r²SCAN predicts that KNb₃O₈ in Cmcm, #63 has a shear modulus of elasticity of 26 GPa and an elastic modulus of 68 GPa.
r2SCAN+rVV10 gives the (20-1) surface of La₂Co in C2/m, #12 (no spin) a surface energy per unit area of 0.64 J m-2.
DD-RSH-CAM with spin-orbit coupling gives CdSb₂S₄ in C2/m, #12 a computed minimum direct energy gap less the fundamental gap with the dielectric-dependent range-separated hybrid DD-RSH-CAM of 0.22 eV.
r²SCAN predicts that the (100) surface of Cd₂SnGeP₄ in I-4, #82 has a surface energy per unit area of 0.80 J m-2.
HSE predicts that Ga₂GeO₅ in Pnma, #62 has a computed energy band gap of 4.42 eV.
r2SCAN+rVV10 predicts that ZnMnIn₄S₈ in Cm, #8 has a cell volume per atom of 22.9 Å³ per atom.
r2SCAN+rVV10 predicts that Ti₂CuIn in I4/mmm, #139 has a maximum on-site magnetic moment of 0.88 μ_B, a magnetization of 0.00 T, a Fermi-level spin polarization magnitude of 0.00 % and a min(E_non-FM) − E_FM of -17 meV per magnetic atom.
r2SCAN+rVV10 gives eta-Nb₃Fe₃N in Fd-3m, #227 a cell volume per atom of 13.3 Å³ per atom.
r2SCAN+rVV10 gives Al₂Te₂Se in Imm2, #44 a magnetic moment per atom of 0.00 Bohr magnetons per atom.
RPBE predicts that the (001) surface of MnFe₄SiB₂ in I4/mcm, #140 has a RPBE ΔE_ads(*H) of -0.39 eV, a RPBE ΔE_ads(*S) of -2.24 eV and a hydrogen adsorption energy minus sulfur adsorption energy calculated with the RPBE functional of 1.85 eV.
r2SCAN+rVV10 predicts that the (110) surface of Ta₂Mo₃ in I4/mmm, #139 has a surface energy per unit area of 3.29 J m-2.
r²SCAN gives Tb₂TiAl₉ in P4/mmm, #123 a r.m.s. velocity on the Fermi surface of 7.71 10⁵ m/s, an ω_p (E ∥ a) of 4.98 eV, a plasma frequency along the b axis of 4.98 eV and a ħω_p,c of 4.68 eV.